Computed values

| formula | system | method | remark | result |
|---|---|---|---|---|
| a free-standing (100) film of 8 cation layers cut from cubic (Fm-3m) HfO2 | bare, held to its symmetry | LDA on r2SCAN+rVV10 geometries | not checked against measurements; keeps its phase only while its symmetry is held | surface energy (mean of both faces) 2.76 J/m²; energy relative to the bulk monoclinic (P21/c) phase 712.5 meV per cation; magnitude of the difference between its faces' vacuum levels 0.00 eV |
| free-standing (110) slab of monoclinic (P21/c) Hf$_{0.5}$Zr$_{0.5}$O$_{2}$ with 8 cation layers | Hf and Zr planes interleaved one by one, -3% applied biaxial strain, both faces bare | one-shot HSE06 on r2SCAN+rVV10 orbitals and geometries | not checked against measurements | surface energy (mean of both faces, relative to the equally strained crystal) 1.59 J/m²; energy relative to the bulk monoclinic (P21/c) phase without strain 524.2 meV per cation; energy of the equally strained crystal that it was cut from relative to the bulk monoclinic (P21/c) phase without strain 79.0 meV per cation |
| free-standing ZrO$_{2}$ slab (parent phase: non-polar orthorhombic Pbcn, orientation: (110), cation layers: 3) | hkl relative to a 5.0 Å × 5.6 Å × 5.2 Å cell, unpassivated | HSE06 on r2SCAN+rVV10 geometries | not checked against measurements; the Pbcn crystal isn't quite a minimum; it may have no barrier to the lower form; only metastable | surface energy (mean of both faces) 1.40 J/m²; energy relative to the bulk monoclinic (P21/c) phase 679.9 meV per cation; magnitude of the difference between its faces' vacuum levels 0.01 eV |